When AlTaNb₂W₄ in C2/m, #12 is calculated with r2SCAN meta-GGA, the formation energy is -0.05 eV per atom.